optB88-vdW//rev-vdW-DF2 predicts that the CCHCHCC* fragmentation step giving CHCC* + CHC* on an Ru(10-15) slab (remark: the same calculation in rev-vdW-DF2 missed its lab check) has a reaction barrier measured from the adsorbed reactant of 1.07 eV.
optB88-vdW//rev-vdW-DF2 predicts that the reaction Ta((CH3)3CN)(N(CH3)2)(NH)* → Ta((CH3)3CN)(HN(CH3)2)N* on N-terminated ε-TaN(10-11) (remark: the same calculation in rev-vdW-DF2 missed its lab check) has a reaction barrier measured from the adsorbed reactant of 1.62 eV.
RPBE//rev-vdW-DF2 predicts that the bond-breaking step HCOOH* → COOH* + H* on chlorine-precovered molybdenum (110), 5.3 Cl nm⁻² (1.12 nm² of surface per periodic cell) (remark: the layer rearranges into a higher form than its reference, and a lower one may exist; the barrier may be too high, as the path starts above the reactants' lowest state) has a reaction barrier measured from the adsorbed reactant of 0.19 eV.
optB88-vdW//rev-vdW-DF2 gives the decomposition of surface-bound CH3CHCH2 to surface-bound CH3CHCH and hydrogen adatom on W(110) (remark: the same calculation in rev-vdW-DF2 missed its lab check) a reaction barrier measured from the adsorbed reactant of 0.31 eV and a transition-state level on the energy profile, with the gas-phase reactant as zero of -1.37 eV.
rev-vdW-DF2 gives the reaction Mo(N(CH3)2)* → Mo* + N(CH3)2* on Si-terminated tetragonal MoSi2(112) (remark: this method missed its lab check; the saddle has no imaginary mode on a rigid slab; the barrier may be too low, as DFT didn't follow the whole path) a reaction barrier measured from the adsorbed reactant of 0.97 eV.
rev-vdW-DF2 predicts that C2H4* → 2 CH2* on Al-terminated Al3Ti(110) (remark: this method missed its lab check) has a reaction barrier measured from the adsorbed reactant of 1.27 eV and a transition-state level on the energy profile, with the gas-phase reactant as zero of 0.79 eV.
r²SCAN+rVV10//rev-vdW-DF2 gives the dissociation of adsorbed CO into adsorbed C and O atoms on Rh(111) with 9.9 preadsorbed CO per nm² (1.01 nm² of surface per periodic cell) (remark: the same calculation in rev-vdW-DF2 missed its lab check on clean surfaces' barriers; the slab's lower magnetic state isn't used) a reaction barrier measured from the adsorbed reactant of 3.50 eV, a reverse activation energy relative to the separately adsorbed products of 1.94 eV, a transition-state level on the energy profile, with the gas-phase reactant as zero of 1.73 eV and a TS energy shift, covered minus clean surface, gas-referenced of 1.21 eV.
optB88-vdW//rev-vdW-DF2 predicts that the reaction NH2* → NH* + H* on Pt(111) (remark: the same calculation in rev-vdW-DF2 missed its lab check) has a reaction barrier measured from the adsorbed reactant of 1.23 eV.
RPBE//rev-vdW-DF2 gives the reaction Al(C2H5)(Cp)* → Al(Cp)* + C2H5* on Al-terminated RuAl(100) a reaction barrier measured from the adsorbed reactant of 0.30 eV.
rev-vdW-DF2 predicts that the bond-breaking step that turns adsorbed CCN into adsorbed C2 plus nitrogen adatom on Al/Ir-terminated IrAl(110) (remark: this method missed its lab check) has a reaction barrier measured from the adsorbed reactant of 1.98 eV.
r²SCAN+rVV10//rev-vdW-DF2 gives the decomposition of surface-bound CH3C(CH3)OH to surface-bound CH3C(CH3)O and hydrogen adatom on Ir(111) (remark: the same calculation in rev-vdW-DF2 missed its lab check) a reaction barrier measured from the adsorbed reactant of 0.76 eV.
RPBE//rev-vdW-DF2 predicts that the reaction CH2NH* → CHNH* + H* on Co(0001) has a reaction barrier measured from the adsorbed reactant of 0.29 eV and a transition-state level on the energy profile, with the gas-phase reactant as zero of -0.27 eV.
RPBE//rev-vdW-DF2 gives SiBr3I* → SiBr2I* + Br* on the Si-terminated TaSi2(10-12) surface (remark: the reactant is unbound in this method, so this means little) a reaction barrier measured from the adsorbed reactant of 0.52 eV.
r²SCAN+rVV10//rev-vdW-DF2 gives the CHOH* fragmentation step giving CH* + OH* on a NiAl(110) slab with an Al/Ni mixed termination (remark: the same calculation in rev-vdW-DF2 missed its lab check) a reaction barrier measured from the adsorbed reactant of 0.22 eV.
rev-vdW-DF2 gives the dissociation of adsorbed CH3CH(CH3)NCHCNCH(CH3)CH3 into adsorbed CH3CH(CH3)NCHC and CH3CH(CH3)N on the Si-terminated CoSi2(111) surface (remark: this method missed its lab check) a reaction barrier measured from the adsorbed reactant of 1.16 eV.
RPBE//rev-vdW-DF2 predicts that the reaction CH2C* → CH2* + C* on Ru/Si-terminated CsCl-type RuSi(110) has a reaction barrier measured from the adsorbed reactant of 2.28 eV.
rev-vdW-DF2 gives the bond-breaking step that turns adsorbed PH2 into adsorbed PH plus hydrogen adatom on Co/Si-terminated CoSi(100) (remark: this method missed its lab check) a reaction barrier measured from the adsorbed reactant of 0.32 eV.
r²SCAN+rVV10//rev-vdW-DF2 gives cyclo[CH(SiCl3)CHCHCHCH]* → C5H5* + SiCl3* on the Si-terminated PtSi(011) surface (b < a < c) (remark: the same calculation in rev-vdW-DF2 missed its lab check; only an estimate, as no saddle converged) a reaction barrier measured from the adsorbed reactant of 2.35 eV and a transition-state level on the energy profile, with the gas-phase reactant as zero of -0.17 eV.
optB88-vdW//rev-vdW-DF2 predicts that CHNH2_ad → CNH2_ad + H_ad on RhSi(011) (MnP-type, Si-terminated, axes b < a < c) (remark: the same calculation in rev-vdW-DF2 missed its lab check) has a reaction barrier measured from the adsorbed reactant of 1.49 eV.
optB88-vdW//rev-vdW-DF2 predicts that SiH4* → SiH3* + H* on the Si-terminated NbSi2(10-12) surface (remark: the same calculation in rev-vdW-DF2 missed its lab check) has a reaction barrier measured from the adsorbed reactant of 0.05 eV and a transition-state level on the energy profile, with the gas-phase reactant as zero of -0.64 eV.
r²SCAN+rVV10//rev-vdW-DF2 gives CH2CC(C)CHCHC(a) → CH2CCCHCHC(a) + C(a), NiSi(111), Ni/Si termination (remark: the same calculation in rev-vdW-DF2 missed its lab check) a reaction barrier measured from the adsorbed reactant of 1.53 eV.